Simulation summary

## Zn2VO3(PO4) in Cm
r2SCAN shifted to the HSE06 gap results
index of refraction at 589 nm along a principal axis tilted 3° from a: 1.98
b-axis refractive index at 589 nm: 2.05
index of refraction at 589 nm almost perpendicular to the ab-plane: 2.07

## Cs2SnAs2O6 in P-3m1
r2SCAN shifted to the HSE06 gap results
n(E ⊥ c) at 589 nm: 1.90
nc(589 nm): 1.84

## BaMg2N2 in P-3m1
r2SCAN shifted to the HSE06 gap results
n(E ⊥ c) at 589 nm: 2.61
nc(589 nm): 2.78

## YZnB5O10 in P21/c
r2SCAN shifted to the HSE06 gap results
index of refraction at 589 nm along a principal axis tilted 11° from a: 1.73
b-axis refractive index at 589 nm: 1.75
n (λ = 589 nm, E at 51° to c): 1.76

## ordered Bi2Se1.5S1.5 in Pmc21
r2SCAN+rVV10 shifted to the HSE06 gap results
refractive index along the a axis at 589 nm: 5.08
b-axis refractive index at 589 nm: 5.06
nc(589 nm): 4.49

## NiC4O4·4H2O in C2/c
r2SCAN+U+rVV10 shifted to the HSE06 gap results
refractive index along c* at a wavelength of 589 nm: 1.52
refractive index along the a axis at 589 nm: 1.91
b-axis refractive index at 589 nm: 1.95

## RbOsH2Br8 in P-1
r2SCAN+rVV10 shifted to the HSE06 gap results
refractive index at 589 nm for light polarized at 27° to b: 2.02
index of refraction at 589 nm along a principal axis tilted 54° from a: 2.56
n (λ = 589 nm, E at 14° to c): 2.90

## magnesium zinc lead arsenide MgZnPbAs2 in P3m1
r2SCAN shifted to the HSE06 gap results
n(E ⊥ c) at 589 nm: 5.37
nc(589 nm): 5.41